With TM, we obtain for the (110) surface of RhAuCu2 [P4/mmm] (3.9 Å film) (remark: doubtful: it includes the strain energy of another functional's geometry) a surface energy per unit area of 2.09 J/m^2.
Calculations on orthorhombic Hg2Zn3S2Te3 (010) [Imm2] (t_film = 6.4 Å) with MS0 (remark: doubtful: it includes the strain energy of another functional's geometry) yield a surface energy per unit area of 0.26 J/m^2.
With PET-OMat-S (machine-learned potential), we obtain for tetragonal V4Rh5 (100) [I4/mmm] (t_film = 8.0 Å) a surface energy per unit area of 2.43 J/m^2.
Calculations on tetragonal Ti3TaCoAl5 (110) [P4mm] (t_film = 7.9 Å) with PET-OMat-S (machine-learned potential) yield a surface energy per unit area of 1.71 J/m^2.
With MACE-MPA-0+D3(BJ) (machine-learned potential), we obtain for the (110) surface of MgCdTe2 [Pmc21] (11.9 Å film) a surface energy per unit area of 0.36 J/m^2.
With optPBE-vdW, we obtain for orthorhombic Ni4Al (001) [Imma] (t_film = 5.9 Å) (remark: doubtful: it includes the strain energy of another functional's geometry) a surface energy per unit area of 2.04 J/m^2.
With PET-OMat-S (machine-learned potential), we obtain for orthorhombic Fe6CoPd5 (001) [Immm] (t_film = 5.6 Å) a surface energy per unit area of 1.75 J/m^2.
Calculations on rhombohedral Mg8ScPt6 (0001) [R-3] (t_film = 10.8 Å) with DFT-PBEsol yield a surface energy per unit area of 0.98 J/m^2.
With SevenNet-l3i5 (machine-learned potential), we obtain for the (100) surface of Hf2WGa2 [P4/mbm] (13.8 Å film) a surface energy per unit area of 1.68 J/m^2.
With CHGNet 0.3.0 (machine-learned potential), we obtain for tetragonal Pt2Ni3 (101) [I4/mmm] (t_film = 7.9 Å) a surface energy per unit area of 1.60 J/m^2.
With optPBE-vdW, we obtain for the (11-20) surface of MgZn2SSe2 [P3m1] (8.0 Å film) (remark: doubtful: it includes the strain energy of another functional's geometry) a surface energy per unit area of 0.48 J/m^2.
With hybrid DFT (HSE06), we obtain for hexagonal WCo5 (10-10) [P-62m] (t_film = 11.3 Å) (remark: doubtful: it includes the strain energy of another functional's geometry) a surface energy per unit area of 1.60 J/m^2.
With MACE-MPA-0 (machine-learned potential), we obtain for the (001) surface of BaPdGe [P213] (13.5 Å film) a surface energy per unit area of 0.71 J/m^2.
Calculations on the (10-10) surface of Sc3PdAl3Si2 [P-62m] (5.7 Å film) with DFT-PBEsol yield a surface energy per unit area of 1.60 J/m^2.
With DFT (r2SCAN), we obtain for tetragonal ZrAlMoN3 (110) [I4mm] (t_film = 8.6 Å) a surface energy per unit area of 1.13 J/m^2.
With DFT-PBEsol, we obtain for monoclinic RhCo3Ni2Al6 (001) [C2/m] (t_film = 18.3 Å) a surface energy per unit area of 2.02 J/m^2.
Calculations on tetragonal Hf3P (100) [I-4] (t_film = 10.6 Å) with optB88-vdW (remark: doubtful: it includes the strain energy of another functional's geometry) yield a surface energy per unit area of 2.14 J/m^2.
Calculations on trigonal AuInSb (11-20) [P3m1] (t_film = 6.1 Å) with SOGGA (remark: doubtful: it includes the strain energy of another functional's geometry) yield a surface energy per unit area of 0.68 J/m^2.
Calculations on rhombohedral ScPd4Ga2Al (10-10) [R-3m] (t_film = 3.8 Å) with DFT (r2SCAN) yield a surface energy per unit area of 1.43 J/m^2.
Calculations on the (001) surface of WPt3Ni [C2/c] (8.8 Å film) with EAM (force field) yield a surface energy per unit area of 2.00 J/m^2.
With r2SCAN+SOC, we obtain for trigonal ZrNb3CN3 (11-20) [P3m1] (t_film = 4.6 Å) (remark: doubtful: it includes the strain energy of another functional's geometry) a surface energy per unit area of 2.75 J/m^2.
Calculations on β-CsBiS2 (001) (t_film = 10.8 Å) with DFT (r2SCAN) yield a surface energy per unit area of 0.23 J/m^2.
Calculations on tetragonal UNi2P2 (100) [I4/mmm] (t_film = 7.4 Å) with DFT-PBEsol yield a surface energy per unit area of 2.12 J/m^2.
With DFT-PBEsol, we obtain for tetragonal Pd2Cu2InSn (100) [I4mm] (t_film = 5.6 Å) a surface energy per unit area of 1.24 J/m^2.
Calculations on the (10-10) surface of KBiTe2 [R-3m] (5.2 Å film) with PBEsol+D3(BJ) (remark: doubtful: it includes the strain energy of another functional's geometry) yield a surface energy per unit area of 0.70 J/m^2.
Calculations on the (010) surface of Mg8Au3Sn2 [Cmmm] (6.8 Å film) with PET-MAD-S 1.6 (machine-learned potential) yield a surface energy per unit area of 0.84 J/m^2.
With DFT-PBEsol, we obtain for orthorhombic Hf2ZrIrN (110) [Cmcm] (t_film = 9.3 Å) a surface energy per unit area of 2.32 J/m^2.
With hybrid DFT (HSE06), we obtain for orthorhombic LiLaSn2 (100) [Cmcm] (t_film = 11.3 Å) (remark: doubtful: it includes the strain energy of another functional's geometry) a surface energy per unit area of 0.83 J/m^2.
Calculations on orthorhombic TiTaW2 (010) [Imm2] (t_film = 4.5 Å) with PET-OMat-S (machine-learned potential) yield a surface energy per unit area of 2.46 J/m^2.
Calculations on rhombohedral Al4HfZr2C6 (0001) [R-3m] (t_film = 16.3 Å) with DFT-PBEsol yield a surface energy per unit area of 1.20 J/m^2.
With DFT (r2SCAN), we obtain for orthorhombic YB2C (010) [Pbam] (t_film = 13.6 Å) a surface energy per unit area of 2.68 J/m^2.
Calculations on the (110) surface of YbVO4 [I41/amd] (9.9 Å film) with MS-PBEl (remark: doubtful: it includes the strain energy of another functional's geometry) yield a surface energy per unit area of 0.68 J/m^2.